crystal & space group & case & theory & calculated Eg (direct) [eV] & experimental value \\
\hline
SnGeSi₄O₁₂ & C2, monoclinic & - & PBE & 3.868 & - \\
zirconium chloride & P2/c, monoclinic & +1.5% biaxial strain parallel to (010) & revTPSS & 3.751 & - \\
Na₄RbK₃Te₄ & P-43m, cubic & - & PBEsol & 2.035 & - \\
Ta2S5 & Pmmn & - & PBEsol & 1.097 & - \\
Ga₃AlP₄ & P-43m, cubic & +2.4% equibiaxial strain in (001), other strain components zero & HSE06@PBE & 2.197 & - \\
Ge₅SiN₈ & R-3m, rhombohedral & +1.5% biaxial strain parallel to (0001) & HSE06@PBE & 3.000 & - \\
GaAlIn₂O₆ & R3, rhombohedral & +2.25% shear deformation between [1-100] and [0001] & HSE06@PBE & 3.774 & - \\
wurtzite aluminium antimonide & P6₃mc, hexagonal & - & r2SCAN & 1.380 & AlSb (zincblende, F-43m): smallest direct gap = 2.22 eV (298 K, electroreflectance) \\
SnSi3O8 & Immm & - & PBE0@PBE & 6.312 & - \\
Ge₃C₅ & P-43m, cubic & - & GW (G0W0 from PBEsol) & 2.280 & - \\
Ga5Al3Se8 & P3m1 & +2% biaxial strain in the (0001) plane, other dimensions held & HSE06@PBE & 1.628 & - \\
AlAuTeSe & Pmm2, orthorhombic & - & PBE0 & 0.203 & - \\